- Ru(0001) with adsorbed CH₂C(C)C(C)CHCHCC: rev-vdW-DF2 shortest bond from adsorbate C to surface Ru 1.93 Å, longest C-C bond length within the adsorbate 1.50 Å